Calculated properties

MgSnAsP (space group I212121) was studied in AMSET without the carriers' screening of phonons (r²SCAN's bands fitted to HSE06's, with spin-orbit coupling), where its mobility of electrons at 600 K by AMSET equals 399 cm²/(V s), its peak power factor with electrons at 600 K by AMSET equals 7.7 μW/(cm K²), its Seebeck coefficient with 10¹⁹ electrons per cm³ at 600 K by AMSET equals -154 μV/K, its peak figure of merit with electrons at 600 K for an assumed lattice equals 0.36, its mobility of electrons at 600 K by AMSET along the second-best axis equals 377 cm²/(V s) and its rate at which polar phonons scatter electrons in the pure crystal at 600 K equals 25.8 per ps. chalcopyrite zinc silicon arsenide was studied in r²SCAN's bands fitted to HSE06's (with spin-orbit coupling), where its band gap of the bands used, in HSE06 with spin-orbit coupling equals 1.63 eV. Within r2SCAN, a (201)-oriented surface of FeAl6 (space group Cmcm) (NSP calculation) is found to have a surface energy of 1.4 J/m². ordered MgTe0.5Se0.5 (space group R3m) (temperature: 500) was studied in Boltzmann equation in r²SCAN+rVV10, where its mean lattice thermal conductivity at 500 K by the Boltzmann equation in r2SCAN equals 6.54 W/(m K), its lattice thermal conductivity in its worst direction at 500 K by the Boltzmann equation in r2SCAN equals 5.58 W/(m K), its ratio of the best direction's lattice thermal conductivity to the worst's at 500 K by the Boltzmann equation in r2SCAN equals 1.26, its mean width of the phonons, as a share of their frequency, at 500 K by the Boltzmann equation in r2SCAN equals 1.85 % and its share of the lattice thermal conductivity that is tunnelling between modes at 500 K by the Boltzmann equation in r2SCAN equals 1.17 %.